Computed values

The (100) surface of CaIrFeGe2 (space group I-4m2) (8.1 Å film) was studied in PBEsol, where its net magnetization equals 0.40 μB per atom. Within HSE06, the (110) surface of Ba2SrGa (space group P4/mmm) (5.8 Å film) (remark: doubtful: it includes the strain energy of another functional's geometry) is found to have a γ_surf of 0.37 J/m^2. Within HSE06, neutral antisite lanthanum on the rhodium sublattice in Al5LaRh (space group P4/mmm) (supercell of 28 atoms) (remark: doubtful: a label or description may not fit the structure that was computed) is found to have an average DOS within approximately ±0.4 eV of the Fermi level of 0.366 states/eV per atom. Arsenic incorporated on the nitrogen sublattice in AlGaNSb (space group Cc) (substituted fraction x = 1/8) was studied in PBEsol, where its calculated largest energy gap near the Fermi level equals 0.203 eV and its calculated energy of the lowest unoccupied state relative to the highest occupied state equals 0.203 eV. A (110) film of Ir2ZnAl (about 13 Å thick, with Sc for the outermost Ir) was studied in HSE06, where its work function Φ equals 2.83 eV. The (100) face of orthorhombic lanthanum yttriate (space group Pnma) (film thickness 12.1 Å) was studied in HISS, where its calculated electronic band gap equals 4.95 eV. Within PBEsol, AcNaPb2S4 (space group I4/mmm) is found to have a calculated smallest valence-to-conduction band gap at the same k-point of 0.773 eV. The (11-20) surface of AuCoS2 (space group P63/mmc) (8.3 Å film) was studied in r2SCAN+rVV10, where its CBM depth below vacuum equals 5.54 eV.